| formula | symmetry | system | functional | remark | result |
|---|---|---|---|---|---|
| bilayer of α-In2Se3-type Ga2Te3 (fourfold side down) in AbBcA BaAcB stacking | - | sites lettered from the bottom, anions in capitals | rev-vdW-DF2 with spin-orbit coupling | not checked against measurements; rough, as the gap is nearly or fully closed; a layer's own planes slip at some shifts, so it may keep its form only by symmetry; a negative gap means that bands overlap | theoretical band gap -0.1 eV |
| a single Cl adatom on bare MgO(100) | - | - | r2SCAN+rVV10 | not checked against measurements | adsorption energy from the free atom (negative if bound) -1.504 eV |
| amorphous oxide with a metal composition of In:Ga:Zn = 1:4:1 | - | Ga atom (bonded to 5 O; 4.00 Å from the defect) at an O vacancy (charge 0; the missing O was bonded to 1 In and 2 Ga; nearest metals Ga at 1.8 Å, In at 1.8 Å, Ga at 2.6 Å, Ga at 3.3 Å and Ga at 3.3 Å) | DFT-r2SCAN | not checked against measurements; a learned potential made the glass; with the core hole its sign may differ | initial-state Ga 1s binding-energy shift (relative to its element's mean in the defect-free film) -0.45 eV; initial-state Ga 1s binding-energy shift (relative to the same atom without the defect) 0.01 eV |
| a-HfO₂ on a-In₂O₃ | - | added N atom (bonded to 1 In at 2.07 Å and 3 Hf at 2.12 to 2.23 Å; 1.6 Å into the amorphous HfO2 from the interface) at an O vacancy with 2 N in place of 2 O beside it (charge +6; 1.3 Å into the amorphous In2O3 from the interface) in a stack | DFT-HSE06 | one small model of the interface; includes a wider rearrangement of the stack; an unsure alignment; atoms move off their sites | intrinsic-atomic-orbital (IAO) charge of N (ground state) -0.94 e |
| rutile SnO2 | P42/mnm | Sc on Sn's site, charge 0, spin 1/2, about Cs symmetry, nucleus: Sn with 6 O at 2.06 to 2.08 Å, 4.8 Å from the atom with the most spin, mean of 2 alike | PBEsol on HSE06 geometries | the isotropic part lacks core polarization | isotropic ¹¹⁹Sn hyperfine coupling a 24.5 MHz; axial ¹¹⁹Sn hyperfine coupling b (A∥ = a + 2b) -0.15 MHz |
| alpha-Al₂O₃ | - | La atom occupying an Al lattice site neighboring an O interstitial, charge 0, C1 symmetry, local vibrational mode: the highest of 2, mainly a stretch of O-O | DFT-r2SCAN | its lab check passed, but had no case like this | harmonic wavenumber 1077 cm-1; harmonic wavenumber (¹⁸O in place of ¹⁶O at the defect's O) 1046 cm-1; harmonic wavenumber (¹⁸O in place of ¹⁶O at an O 1.43 Å from the defect's O) 1051 cm-1 |
| ZrSi₂ | #63 | freestanding NW (wire axis ∥ [001], D = 1.32 nm), 30 atoms per repeat, as Zr10Si20 | PBEsol + non-self-consistent spin-orbit coupling on rescaled r2SCAN geometries | - | density of states at the Fermi level 0.412 states/(eV atom) |
| 4H-SiC | - | B atom occupying a Si lattice site neighboring an interstitial O atom, 4H polytype, charge -1, Cs symmetry | PBEsol at r2SCAN's lattice | - | bond length B-O (at the defect) 1.440 Å; bond length O-C (at the defect) 1.411 Å |
| bare Ru(0001) | - | O atom (bonded to C and Si, and to Ru of the surface; one of 2 alike) of intact adsorbed (3-aminopropyl)triethoxysilane, coverage 0.63 per nm² | PBEsol ΔSCF on r2SCAN+rVV10 geometries | its lab check passed, but had no case like this | core-level O 1s binding energy (from the Fermi level, calibrated to one measured line) 532.86 eV |
| amorphous gallium zinc oxide with an atomic Ga:Zn ratio of 1:2 | - | O atom (bonded to 1 Ga and 2 Zn; 3.51 Å from the defect) at an O vacancy holding one H (charge -1; as H on metal; the missing O was bonded to 1 Ga and 2 Zn; nearest metals Zn at 1.4 Å, Ga at 1.6 Å, Zn at 2.3 Å, Zn at 3.2 Å and Zn at 3.3 Å) | HSE06 on r2SCAN geometries | such values missed their lab check; a learned potential made the glass; metals trap two of the electrons, and in HSE06 such forms are almost never as stable as charge +1 | quadrupole coupling C_Q of ¹⁷O 3.74 MHz |
| low-density amorphous InGaZnO₄ (4.75 g/cm³) | - | Zn atom (bonded to 4 O; 3.20 Å from the defect) at two interstitial H from a split H2 (charge 0; as one H on metal and a hydroxyl; the metals nearest to either H are Zn at 1.9 Å, In at 1.9 Å, Ga at 2.4 Å, In at 2.5 Å and Zn at 3.2 Å) | DFT-r2SCAN | not checked against measurements; a learned potential made the glass; with the core hole its sign may differ | initial-state Zn 1s binding-energy shift (relative to its element's mean in the defect-free film) 0.20 eV; initial-state Zn 1s binding-energy shift (relative to the same atom without the defect) 0.01 eV |
| a-ZrO₂ on a-Al₂O₃ | - | O atom (bonded to 3 Zr at 2.02 to 2.25 Å; 4.0 Å from the defect's centre; 4.8 Å into the amorphous ZrO2 from the interface) at interstitial H (charge -1; 2.0 Å into the amorphous ZrO2 from the interface) in a stack | r2SCAN ΔSCF on HSE06 geometries | atoms' shifts narrowly missed their lab check; one small model of the interface | core-level O 1s binding-energy shift (relative to the mean line inside the amorphous ZrO2 without the defect) -0.26 eV |
| a-ZnSnO₃ | - | reaction Sn-O + HF → Sn-F + H-O of one molecule with one Sn-O bond, at one 2.03 Å bond picked for a low product, with the attacked Sn bonded to 5 O, and the leaving O to 3 Sn at angles of 114° and 144° to the bond, in the product | r2SCAN+rVV10 | a learned potential made the glass; other bonds change too; the molecule splits at another bond first; the attacked bond doesn't fully break | distance from the attacked Sn to the leaving O 2.06 Å; distance from the attacked Sn to the molecule's F 2.22 Å; distance from the molecule's F to the transferred H 3.40 Å; distance from the leaving O to the transferred H 1.01 Å |
| gas-phase ligand-exchange reaction TiHBr₃ + SiH₄ → TiH₂Br₂ + SiH₃Br | - | - | CCSD(T)//ωB97X-D3(BJ) | not checked against measurements | reaction enthalpy at 298 K 124.6 kJ/mol |
| HfZrO₄ | #7 | C atom occupying an O lattice site neighboring a Sr atom occupying a Hf lattice site, an ordered alloy, in its lowest form at each charge | DFT-r2SCAN | its two charges lie on unlike sites or axes; not checked against measurements | transition level above valence band (0/-1) 2.38 eV; pressure coefficient of the transition level's height above the valence band (0/-1) -8 meV/GPa; pressure coefficient of the transition level's depth below the conduction band (0/-1) 21 meV/GPa |
| reaction Ti(N(CH3)2)2(NH3)(Cp)* → Ti(HN(CH3)2)(N(CH3)2)(NH2)(Cp)* on N/Ti-terminated TiN(100) | - | - | harmonic transition-state theory on rev-vdW-DF2 | this method missed its lab check on barriers; only an estimate, as no saddle converged; further bonds break past the saddle | log10 of the forward rate constant in s⁻¹ (200 °C) 1.0; log10 of the forward rate constant in s⁻¹ (300 °C) 3.0; log10 of the forward rate constant in s⁻¹ (400 °C) 4.4; log10 of the backward rate constant in s⁻¹ (300 °C) 2.4 |
| Ru at the Σ3 symmetric tilt boundary with (111) boundary plane and [11̄0] tilt axis in fcc Ir | - | one solute atom per 0.77 nm² | DFT-r2SCAN | this method missed its lab check | segregation energy from a substitutional site in bulk Ir (negative if bound) (most stable site) -0.04 eV |
| reaction CoI* → Co* + I* on the Co/Si-terminated CoSi₂(110) surface | - | - | optB88-vdW//rev-vdW-DF2 | the same calculation in rev-vdW-DF2 missed its lab check | activation barrier from the adsorbed reactant 0.21 eV |
| amorphous HfO2 with 6.7 OH per nm², then modified (added HF: 1.7 per nm²) | - | recoil ejection of HfF(OH) from the surface, kick along the outward normal to the group HfF(OH) as a whole, which has 4 Hf-O bonds to the surface and whose Hf lies 2.06 Å below the highest atom, 1.19 nm² cell at 0 K, one trajectory after a recoil of 10.69 eV, the departing fragment being the kicked atoms with any ligands that hung on them, less any that have broken away | r2SCAN molecular dynamics | may be off, as the trajectory didn't conserve energy well; a learned potential made the glass | magnetic moment within the departing fragment's atomic spheres (at 264.75 fs) 0.00 μB; magnetic moment within the departing fragment's atomic spheres (at 343.86 fs) 0.00 μB |
| clean (0001) surface of hexagonal La₂O₃ | - | Cl atom (bonded to 3 La of the surface) of reacted SiCl4 (split into Cl3Si (on La and O) and Cl (on La)), coverage 0.83 per nm² | r2SCAN on r2SCAN+rVV10 geometries | other products may be lower | Bader charge of Cl (ground state) -0.77 e |
| the reaction CH* → C* + H* on Sc/Si-terminated ScSi(010) (axes c < a < b) | - | - | RPBE//rev-vdW-DF2 | - | activation barrier from the adsorbed reactant 1.29 eV |
| layered hexagonal (held flat) GaN with Be on 8.33% of the cation sites and Hf on 8.33% of the cation sites | - | stress-free, one quasi-random Ga40Be4Hf4N48 cell | HSE06 on r2SCAN+rVV10 geometries | not checked against measurements | energy relative to the wurtzite phase 362.8 meV per formula unit |
| bare Cu(111) | - | surface Cu atom (bonded to 9 Cu, and to N of the adsorbate; 0.2 Å above the adsorbate-free surface's top heavy atom) beside intact adsorbed (3-aminopropyl)triethoxysilane, coverage 0.67 per nm² | RPBE ΔSCF on r2SCAN+rVV10 geometries | its lab check passed, but had no case like this | core-level Cu 2p3/2 binding energy (from the Fermi level, calibrated to one measured line) 932.53 eV; core-level Cu 2p3/2 binding-energy shift (relative to the substrate's own line) -0.28 eV |
| aqueous-phase rupture of the Hf–N linkage in Hf(OH)₃-NH₂, a molecular model of surface-oxidised hafnium nitride, by HF together with H₃O⁺ | - | 3 further explicit waters, etchant at 1 mol/L, its parts already together, a path on which the metal first binds the new group | r2SCAN-D4/SMD//B3LYP-D4 | this method missed its lab check; includes the metal's uptake of water; the metal may hold too few waters | Gibbs energy of the reactant complex relative to the separated reactants (25 °C) -165.1 kJ/mol; Gibbs energy of the first transition state relative to the separated reactants (Hf-F forms, 25 °C) -126.3 kJ/mol; Gibbs energy of the intermediate relative to the separated reactants (with the bond whole and a new group other than water on the metal, 25 °C) -192.7 kJ/mol; Gibbs energy of the second transition state relative to the separated reactants (Hf-N breaks, 25 °C) -152.3 kJ/mol; Gibbs energy of the product complex relative to the separated reactants (25 °C) -206.3 kJ/mol |